Calculated properties

- Ru(PhEt)(chd) adsorbed on Ru(10-15), PhEt: ethylbenzene, chd: 1,3-cyclohexadiene: optB88-vdW//rev-vdW-DF2 (remark: the same calculation in rev-vdW-DF2 missed its lab check on binding energies; a bond is so stretched that an adsorbate may be little more than its pieces; some starts fell apart, so it may be short-lived) harmonic free energy of adsorption at 10 Pa (200 °C) -4.00 eV, harmonic free energy of adsorption at 10 Pa (300 °C) -3.69 eV, harmonic free energy of adsorption at 10 Pa (400 °C) -3.39 eV
- amorphous HfO2 with 6.7 OH per nm², reaction [C2H3O2]* + HfCp2Me2 → Me* + [C2H3O2]Hf(C5H5)2Me* (HfCp2Me2 = bis(cyclopentadienyl)dimethylhafnium) at a full inhibitor layer of acetic acid (bound by AcOH + OH* → C2H3O2* + H2O; 6.7 per nm²), 1.19 nm² cell: rev-vdW-DF2//r²SCAN+rVV10 (remark: not checked against measurements; from a constrained structure, not a true saddle; one patch of a glass that a learned potential made) transition-state energy (relative to the separated reactants) 1.16 eV, activation barrier (from the adsorbed state) 1.87 eV
- antiparallel HfS2 homobilayer switching from AbC AcB to AbC BaC stacking by interlayer sliding, anion sites in capitals, lowest plane first, at a biaxial strain of -2%: rev-vdW-DF2 (remark: not checked against measurements) lattice constant (fixed at the lone layer's with this strain) 3.545 Å, change in the electrostatic potential step (vacuum above minus below) -133.1 mV, switchable 2D polarization (half the magnitude of the change in the vertical dipole per area) 0.589 pC/m, 2D elastic constant C11 of one layer 94.2 N/m, 2D elastic constant C12 of one layer 19.5 N/m
- the gas-phase dissociation Mn(OAc)⁻ → Mn + OAc⁻: ωB97M-V//ωB97X-D3(BJ) (remark: not checked against measurements) dissociation energy at 0 K 1.24 eV
- AlN(0001) with 3/4 ML NH2 and 1/4 ML NH3 on the top-layer Al atoms, reaction N-H* + HfCp2Me2 → N-Hf(C5H5)2Me* + CH4 (HfCp2Me2 = bis(cyclopentadienyl)dimethylhafnium), surface cell area 1.00 nm²: HSE06-D3(BJ)//r²SCAN+rVV10 (remark: not checked against measurements; the polar slab has an unscreened field) reaction energy (from the separated reactants to the adsorbed products) -0.53 eV, reaction energy (from the separated reactants to the separated products) -0.29 eV, reaction energy (from the separated reactants to the separated products, with the surface annealed) -0.62 eV, desorption energy of the gaseous product 0.24 eV
- hydroxylated α-Al2O3(0001) (15.3 bridging OH/nm²), band of the antisymmetric deformation of CH3 bonded to O (6 modes per cell) at the reacting site after the step O-H* + Hf(OMe)4 → O-Hf(OMe)3* + MeOH, 1.4 nm² surface cell: DFT (PBEsol) (remark: not checked against measurements; the product may have lower forms) infrared intensity (per cell, field normal to the surface) 3.5 km/mol
- elementary step RhH(PF3)2* + * → RhH(PF3)* + PF3* on Rh(111): harmonic transition-state theory on RPBE//rev-vdW-DF2 (remark: a ligand is bound by another atom than usual) log10 of the backward rate constant in s⁻¹ (300 °C, per site at unit coverages) 12.0
- bare cobalt(0001), reaction Ru(tmm)(CO)3 → C7H5O3Ru* + H* (by C-H scission; Ru(tmm)(CO)3 = tricarbonyl(trimethylenemethane)ruthenium) at a full inhibitor layer of acetic acid (bound by AcOH → C2H3O2* + ½ H2; 6.8 per nm²), in-plane cell area 1.47 nm², pressure of the gas 10 Pa: transition-state theory on rev-vdW-DF2//r²SCAN+rVV10 (remark: not checked against measurements; an unconfirmed saddle; assumes that the H is carried off; the inhibitors move aside, over an unknown barrier; with estimated vibrations) log10 of the net rate per site in s⁻¹, ignoring competing reactions (150 °C) -30.6, log10 of the net rate per site in s⁻¹, ignoring competing reactions (250 °C) -25.1, log10 of the net rate per site in s⁻¹, ignoring competing reactions (350 °C) -21.3
- attack of aqueous F⁻ that breaks the Si–Si bond of the SiGe cluster model Si(GeH3)(SiH3)(OH)-SiH3, associative pathway, 3 additional explicit waters, etchant concentration 1 mol/L: ωB97M-V/SMD//B3LYP-D4 (remark: this method missed its lab check) Gibbs energy of the reactant complex relative to the separated reactants (25 °C) 18.7 kJ/mol, Gibbs energy of the first transition state relative to the separated reactants (Si-F forms, 25 °C) 46.1 kJ/mol, Gibbs energy of the first intermediate relative to the separated reactants (adduct, 25 °C) 23.8 kJ/mol, Gibbs energy of the second transition state relative to the separated reactants (Si-Si breaks, 25 °C) 64.5 kJ/mol, Gibbs energy of the second intermediate relative to the separated reactants (with the bond broken and a new group on the center, 25 °C) 53.8 kJ/mol, Gibbs energy of the product complex relative to the separated reactants (25 °C) -59.4 kJ/mol
- the gas-phase reaction Hf(CH3O)(MeCp)2(CH3) + SiH3OH → Hf(OSiH3)(CH3O)(MeCp)2 + CH4, second reactant: a molecular model of a lone silanol, in its smallest model; surface modeled: silica: PBE0-D3(BJ)//ωB97X-D3(BJ) (remark: not checked against measurements) reaction enthalpy at 298 K -175.8 kJ/mol
- amorphous In-Ga-Zn-O (In:Ga:Zn = 1:1:2), 18 Ga atoms, pristine, quenched model 2: r2SCAN meta-GGA (remark: such values missed their lab check; a learned potential made the glass) mean size of the quadrupole coupling C_Q of ⁷¹Ga (over all) 15.5 MHz, mean size of the quadrupole coupling C_Q of ⁷¹Ga (over the 16 bonded to 4 O) 16.2 MHz
- gas-phase formation of Mo(OOH)F5 and HF from MoF6 and H2O2 by protonolysis: PBE0-D3(BJ)//ωB97X-D3(BJ) (remark: the same calculation in ωB97M-V missed its lab check on activation energies) activation enthalpy at 298 K (from separated reactants, singlet path) 48.6 kJ/mol
- polar o-Hf0.5Zr0.5O2 with 6.25% of the cations replaced by Ti, in-plane lattice fixed to the polar phase's (111) plane at +1% biaxial strain, most stable orientation of this phase, one Hf15Zr15Ti2O64 special quasirandom structure: DFT-LDA (remark: not checked against measurements) shortest edge of the pseudocubic cell 4.994 Å, middle edge of the pseudocubic cell 5.012 Å, longest edge of the pseudocubic cell 5.212 Å
- Si solute atom in the [001]-tilt Σ5 (210) symmetric grain boundary of bcc Mo, 1 solute atom per 0.89 nm²: r2SCAN meta-GGA (remark: this method missed its lab check) segregation energy from a substitutional site in bulk Mo (negative if bound) (most stable site) -1.40 eV
- intermediate of the gas-phase ligand exchange Cu(acac)2 + AlH3 → CuH(acac) + AlH2(acac), doublet, with both the old and the new bonds; acac: acetylacetonate: ωB97X-D3(BJ) entropy at 298 K and 1 bar relative to the separated reactants -143.0 J/(mol K), Cu-Al distance (additional bond between the two reactants) 2.68 Å, Cu-Al Mayer bond order (additional bond between the two reactants) 0.27, total Hirshfeld charge on the first reactant's atoms 0.19 e, net spin population on the first reactant's atoms 0.89
- iridium–bismuth neutral-atom pair in isolation, lowest state identified, negative values mean the bismuth end is negative: scalar-relativistic r²SCAN dipole moment (0.45 Å apart) -0.34 D, dipole moment (0.5 Å apart) 1.56 D, dipole moment (0.6 Å apart) 3.01 D, dipole moment (0.7 Å apart) 3.06 D, dipole moment (0.8 Å apart) 3.09 D, dipole moment (0.9 Å apart) 2.97 D
- amorphous In-Ga-Zn-O (In:Ga:Zn = 1:3:2), Ga atom (with a share of the trapped electrons; neighbours O at 1.84, 1.96 and 2.03 Å; nearest metal Zn at 2.53 Å; 1.61 Å from the defect) at an O vacancy (charge 0; the missing O was bonded to 1 In, 1 Ga and 1 Zn; nearest metals Zn at 1.5 Å, Ga at 1.6 Å, In at 2.5 Å, Ga at 3.1 Å and Ga at 3.1 Å): r2SCAN meta-GGA (remark: not checked against measurements; a learned potential made the glass; with the core hole its sign may differ) initial-state Ga 1s binding-energy shift (relative to its element's mean in the defect-free film) 0.14 eV, initial-state Ga 1s binding-energy shift (relative to the same atom without the defect) -0.04 eV
- wurtzite Zn0.67Mg0.33O with tin substituted on 2.08% of cation sites and a compensating cation-vacancy concentration of 2.08% of cation sites, fully relaxed Zn30Mg16SnO48 supercell, one special quasi-random structure: DFT (PBEsol) (remark: not checked against measurements; linear only in small strains; functionals disagree widely) electromechanical coupling kt² 25.4 %
- monoclinic zirconia (P2_1/c), K_Zr defect: r²SCAN with HSE06 band edges lowest stable charge -3 e
- c-silicon, N_i–Ge_Si, q = 0, point group Cs: HSE06 at r²SCAN's lattice (remark: further local modes may be missing) mean distance from N to 3 Si neighbours (for the defect's N, 64-site cell, one k-point) 1.748 Å
- H3PO4-induced Si–O bond scission in Si(CH3)(OH)2–OSi(OH)3 (low-k OSG cluster model) in water, associative pathway, 3 additional explicit waters, etchant concentration 1 mol/L: r²SCAN-D4/SMD//B3LYP-D4 (remark: this method missed its lab check; the change with temperature is unreliable) log10 of the Eyring rate per bond in s⁻¹ (80 °C, 1 mol/L of etchant) -0.1, log10 of the Eyring rate per bond in s⁻¹ (160 °C, 1 mol/L of etchant) 0.1
- otherwise clean Si(001)-(2×1) surface, reaction BH2* → BH* + H* (decomposition of an adsorbed fragment; the group's H moves to a surface Si atom that is three or more bonds from its site, and its B atom bonds to a surface Si atom that is two bonds from its site) at the two atoms of one dimer (Si-BH2 and Ge-H), 2.36 nm² supercell: transition-state theory on RPBE//r²SCAN+rVV10 (remark: r2SCAN+rVV10 missed its lab check on barriers; the starting surface may have a lower form) log10 of the rate constant of crossing the barrier in s⁻¹ (400 °C) 4.4, log10 of the rate constant of crossing the barrier in s⁻¹ (600 °C) 6.2, log10 of the rate constant of crossing the barrier in s⁻¹ (800 °C) 7.3, log10 of the rate constant of crossing the barrier in s⁻¹ (1000 °C) 8.1
- gaseous Si(CH2SiMe3)(OMe)3, name: trimethoxy(trimethylsilylmethyl)silane: r²SCAN-D4//ωB97X-D3(BJ) (remark: not checked against measurements) vertical ionization energy 8.87 eV, adiabatic ionization energy (the cation is in loosely held pieces) 8.12 eV
- amorphous InGaZnO4 (a-InGaZnO4), O atom (bonded to 1 In, 1 Ga and 1 Zn at 1.83 to 2.17 Å) (the lower in coupling of 2 such), pristine, quenched model 4: r2SCAN meta-GGA (remark: such values missed their lab check; a learned potential made the glass) quadrupole coupling C_Q of ¹⁷O 3.32 MHz, field-gradient asymmetry η 0.45
- free-standing (11-20) film of 8 cation layers cut from hexagonal (P-3m1) La2O3, orientation given in the axes of a 3.9 × 3.9 × 6.1 Å cell, both faces clean: one-shot HSE06 on r²SCAN+rVV10 orbitals and geometries (remark: not checked against measurements; the k-mesh can miss a band edge) electron affinity (from the bulk band edge, mean of both faces) -0.33 eV
- Pca2₁ Hf0.5Zr0.5O2 with 3.12% Mg on cation sites, compensated by vacancies on 1.56% of O sites, zero pressure, single Zr16Hf15MgO63 SQS realization, lowest switching path found with all atoms free to move independently, 32 f.u.: DFT-LDA (remark: not checked against measurements; its saddle is one of uniform reversal) switching barrier 37.7 meV per formula unit
- Sc2Ru12P7 (P-6), r2SCAN structure: PBEsol + Boltzmann transport with a constant relaxation time (remark: the same calculation in r2SCAN missed its lab check on Hall coefficients for a constant mean free path; so anisotropic that a polycrystal's value can lie far from the mean) ordinary weak-field Hall coefficient at 295 K (negative if electron-like) (field along a) 0.236 ×10⁻¹⁰ m³/C, ordinary weak-field Hall coefficient at 295 K (negative if electron-like) (field along c) 1.01 ×10⁻¹⁰ m³/C, ordinary weak-field Hall coefficient at 295 K (negative if electron-like) (averaged over directions) 0.494 ×10⁻¹⁰ m³/C
- non-crystalline In-Ga oxide of metal composition In:Ga = 3:1, O atom (bonded to 2 In and 1 Ga; to 3 In and 1 Ga without the defect; 2.60 Å from the defect) at interstitial H (charge +1; as a hydroxyl; nearest metals Ga at 2.3 Å, In at 2.6 Å, In at 2.8 Å, In at 3.0 Å and In at 3.0 Å): r2SCAN meta-GGA (remark: not checked against measurements; a learned potential made the glass; without the cell's charged background, about 0.2 eV higher per unit of positive charge; with the core hole its sign may differ) initial-state O 1s binding-energy shift (relative to its element's mean in the defect-free film) -0.56 eV, initial-state O 1s binding-energy shift (relative to the same atom without the defect) -0.64 eV
- F⁻ attack on a Si(OH)F2-OSiH3 cluster representing SiO2 with Si–O bond rupture in aqueous medium, 1 further explicit water, etchant at 1 mol/L, associative path: DLPNO-CCSD(T)/CBS//B3LYP-D4 plus ωB97M-V/SMD solvation (remark: this method missed its lab check; the change with temperature is unreliable; with so few waters the separated reactants lie too high, so the etchant seems too reactive) log10 of the Eyring rate per bond in s⁻¹ (80 °C, 1 mol/L of etchant) 1.2
- α-quartz silica, Pt_i defect, spin magnetic moments of 1 and 0 μB in charge states -1 and -2, respectively, metastable in charge state -1: HSE06 hybrid DFT (remark: one charge is never the lowest (negative U)) transition level above valence band (-1/-2) 4.40 eV, transition level below conduction band (-1/-2) 3.42 eV
- WCl5 on Ir(111) precovered with 0.25 ML O in fcc sites, (2×2) cell, molecularly adsorbed at 0.98 per nm²: r²SCAN+rVV10 (remark: a bond of the surface opens) shortest bond from adsorbate Cl to surface Ir 2.39 Å, shortest bond from adsorbate W to surface O 1.76 Å, largest change in W-Cl bond length on adsorption 0.283 Å
- Ca/Nb co-substituted ZrO2 (monoclinic, P21/c) with cation fractions of 3.12% and 6.25%, respectively, fully relaxed Zr29Nb2CaO64 supercell, one special quasi-random structure: DFT (PBEsol) (remark: not checked against measurements) shortest edge of the pseudocubic cell 5.124 Å, middle edge of the pseudocubic cell 5.208 Å, longest edge of the pseudocubic cell 5.292 Å